DFT results

the F-decorated V_O near the interface between Al2O3 and In0.5Ga0.5As(110) (0.3 Å into the amorphous Al2O3 from interface 1, the upper (110) face of In0.5Ga0.5As against Al2O3) was studied in r2SCAN (remark: one site in one model; one charge is only metastable; the glass itself may hold the carrier; the same calculation in HSE06 missed its lab check), where its Fermi level position above the In0.5Ga0.5As VBM where the stable charge state changes between +1 and 0 equals 0.74 eV, its Fermi level position above the In0.5Ga0.5As VBM where the stable charge state changes between +1 and -1 equals 0.77 eV and its Fermi level position above the In0.5Ga0.5As VBM where the stable charge state changes between 0 and -1 equals 0.80 eV.